- hexagonal Ba3 O9 Ru2 Zr1 in P6_3/mmc, Sb-for-Ru substitution, 1 of 4 replaced: DFT (r2SCAN) (remark: doubtful) substitution energy -1.06 eV